First-principles data

| compound | case | theory | remark | result |
|---|---|---|---|---|
| bare hexagonal La₂O₃(0001) | ordered monolayer of the amine C10H6F17N (R-NH2 → RNH2*, R = 1H,1H,2H,2H-perfluorodecyl), packing density 2.99 molecules/nm², 2 per supercell | optB88-vdW on rev-vdW-DF2 geometries | not checked against measurements | SAM formation energy per molecule vs the unfunctionalized surface and gas-phase precursor (negative if exothermic) -1.95 eV |
| bare Pt(111) surface | ordered monolayer of the phosphonic acid C11H26NO3P (R-PO(OH)2 → RPO3H* + ½ H2, R = 11-aminoundecyl), packing density 4.28 molecules/nm², 2 per supercell | r2SCAN+rVV10 on rev-vdW-DF2 geometries | not checked against measurements | SAM formation energy per molecule vs the unfunctionalized surface and gas-phase precursor (negative if exothermic) -1.93 eV; work function of the surface without the monolayer 5.84 eV |
| bare tetragonal SrTiO3(001), TiO2-ended | ordered monolayer of the amine C6H7N (R-NH2 → RNH2*, R = phenyl), packing density 3.3 molecules/nm², 1 per supercell | BEEF-vdW on rev-vdW-DF2 geometries | not checked against measurements | SAM formation energy per molecule vs the unfunctionalized surface and gas-phase precursor (negative if exothermic) -0.93 eV |
| bare (110)-oriented RuO₂ surface | ordered monolayer of C6H6O (R-OH → RO* + H*, R = phenyl, H* on a surface anion), packing density 2.55 molecules/nm², 1 per supercell | optB88-vdW on rev-vdW-DF2 geometries | not checked against measurements; r2SCAN+rVV10's magnetism here may be an artefact; without spin, though the layer may be magnetic | SAM formation energy per molecule vs the unfunctionalized surface and gas-phase precursor (negative if exothermic) -2.63 eV |
| bare Ni(111) surface | ordered monolayer of the alcohol C10H5F17O (R-OH → RO* + ½ H2, R = 1H,1H,2H,2H-perfluorodecyl), packing density 2.75 molecules/nm², 1 per supercell | optB88-vdW on rev-vdW-DF2 geometries | not checked against measurements | SAM formation energy per molecule vs the unfunctionalized surface and gas-phase precursor (negative if exothermic) -1.70 eV |
| bare NiAl(110) | ordered monolayer of the thiol C12H26S (R-SH → RS* + ½ H2, R = dodecyl), 3.46 molecules per nm², 2 per cell | BEEF-vdW on rev-vdW-DF2 geometries | not checked against measurements | SAM formation energy per molecule vs the unfunctionalized surface and gas-phase precursor (negative if exothermic) -1.50 eV; work function of the surface without the monolayer 4.91 eV |
| bare Cu(110) surface | ordered monolayer of the thiol C4H10S (R-SH → RS* + ½ H2, R = butyl), packing density 4.46 molecules/nm², 2 per supercell | BEEF-vdW on rev-vdW-DF2 geometries | not checked against measurements; without the metal adatoms that real thiolates bind; a thicker slab binds a little more weakly | SAM formation energy per molecule vs the unfunctionalized surface and gas-phase precursor (negative if exothermic) -1.37 eV |
| bare rutile TiO2(110) | ordered monolayer of the thiol C10H5F17S (R-SH → RS* + H*, R = 1H,1H,2H,2H-perfluorodecyl, H* on a surface anion), 3.49 molecules per nm², 2 per cell | rev-vdW-DF2 | not checked against measurements; sensitive to the slab's thickness; protons moved, so the layer isn't quite the equation's product | SAM formation energy per molecule vs the unfunctionalized surface and gas-phase precursor (negative if exothermic) -1.53 eV; areal reaction energy ΔE/A (uncoated surface and gas as reference, ΔE < 0 favorable) -5.3 eV/nm² |
| bare Ir(111) | ordered monolayer of the phosphonic acid C11H25O4P (R-PO(OH)2 → RPO3H* + ½ H2, R = 11-hydroxyundecyl), 5.24 molecules per nm², 1 per cell | BEEF-vdW on rev-vdW-DF2 geometries | not checked against measurements; a thicker slab probably binds a little more strongly | SAM formation energy per molecule vs the unfunctionalized surface and gas-phase precursor (negative if exothermic) -1.17 eV |
| Si(111), with one OH on each top Si atom | ordered monolayer of the aminosilane C12H29NSi (O-H* + R-SiMe2(NMe2) → O-SiMe2R* + HNMe2, R = octyl), packing density 2.61 molecules/nm², 1 per supercell | optB88-vdW on rev-vdW-DF2 geometries | not checked against measurements | SAM formation energy per molecule vs the unfunctionalized surface and gas-phase precursor (negative if exothermic) -1.62 eV |
| bare (10-10)-oriented AlN surface | ordered monolayer of the alcohol C10H5F17O (R-OH → RO* + H*, R = 1H,1H,2H,2H-perfluorodecyl, H* on a surface anion), packing density 2.59 molecules/nm², 2 per supercell | r2SCAN+rVV10 on rev-vdW-DF2 geometries | not checked against measurements | SAM formation energy per molecule vs the unfunctionalized surface and gas-phase precursor (negative if exothermic) -4.30 eV |
| bare Au(111) surface | ordered monolayer of the amine C12H27N (R-NH2 → RNH2*, R = dodecyl), packing density 5.49 molecules/nm², 2 per supercell | optB88-vdW on rev-vdW-DF2 geometries | not checked against measurements; without the herringbone reconstruction; not every molecule is bonded to the surface | SAM formation energy per molecule vs the unfunctionalized surface and gas-phase precursor (negative if exothermic) -2.01 eV |
| bare Al(111) | ordered monolayer of the phosphonic acid C6H7O3P (R-PO(OH)2 → RPO3H* + ½ H2, R = phenyl), 4.15 molecules per nm², 2 per cell | optB88-vdW on rev-vdW-DF2 geometries | not checked against measurements; a thicker slab binds a little more weakly | SAM formation energy per molecule vs the unfunctionalized surface and gas-phase precursor (negative if exothermic) -3.11 eV |
| bare Ag(111) | ordered monolayer of the sulfonic acid C10H5F17O3S (R-SO3H → RSO3* + ½ H2, R = 1H,1H,2H,2H-perfluorodecyl), 2.32 molecules per nm², 1 per cell | rev-vdW-DF2 | not checked against measurements | SAM formation energy per molecule vs the unfunctionalized surface and gas-phase precursor (negative if exothermic) -1.37 eV; areal reaction energy ΔE/A (uncoated surface and gas as reference, ΔE < 0 favorable) -3.2 eV/nm²; work function of the surface without the monolayer 4.78 eV |
| bare GaN(10-10) | ordered monolayer of the carboxylic acid C5H10O2 (R-COOH → RCOO* + H*, R = butyl, H* on a surface anion), 4.06 molecules per nm², 2 per cell | r2SCAN+rVV10 on rev-vdW-DF2 geometries | not checked against measurements | SAM formation energy per molecule vs the unfunctionalized surface and gas-phase precursor (negative if exothermic) -3.65 eV |
| bare Ta(110) surface | ordered monolayer of the sulfonic acid C18H38O3S (R-SO3H → RSO3* + ½ H2, R = octadecyl), packing density 4.35 molecules/nm², 1 per supercell | rev-vdW-DF2 | not checked against measurements | SAM formation energy per molecule vs the unfunctionalized surface and gas-phase precursor (negative if exothermic) -3.91 eV; areal reaction energy ΔE/A (uncoated surface and gas as reference, ΔE < 0 favorable) -17.0 eV/nm²; work function of the surface without the monolayer 5.04 eV |